Simulation summary

bare silicon (001) wafer surface, 2×1 reconstructed, reaction SiH3CH3(g) → SiH2CH3* + H* (dissociative adsorption; SiH2CH3 goes to the C atom and H to the Si atom) at the two atoms of one dimer (bare Si and bare C), lateral cell area of 2.36 nm²; r²SCAN+rVV10; new Si-C bond length in the product 1.91 Å; new H-Si bond length in the product 1.49 Å
TaNCl3(ads) on nitrogen-terminated ε-TaN(10-11); RPBE//rev-vdW-DF2 (remark: the same calculation in rev-vdW-DF2 missed its lab check); formation energy ΔEf with respect to solid tantalum and gaseous HCl, NH3 and H2 -5.71 eV